Simulation summary

Within PBEsol, Sc8LiMg3 in Cm, #8 is found to have a formation energy of 0.0 eV per atom. BaRh2Sb2 in I4/mmm, #139 was studied in TM, where its formation energy equals -0.7 eV per atom. Within OFR2, C2GeSi9 in P3m1, #156 is found to have a formation energy of 0.3 eV per atom. Hf3Ti3Mo2WCu3 in Imm2, #44 was studied in SOGGA, where its formation energy equals -0.1 eV per atom. Nb2WAlC2 in P63mc was studied in HSE06 (remark: doubtful: it includes the strain energy of another functional's geometry), where its formation energy equals -0.5 eV per atom. Within PBEsol, CsRbK2Au2Bi2 in Pm, #6 is found to have a formation energy of -0.4 eV per atom. LaNiSiN in P4/nmm, #129 was studied in LDA, where its formation energy equals -1.3 eV per atom. ZrZn2Ge in P4/mmm, #123 was studied in HSE06, where its formation energy equals -0.4 eV per atom.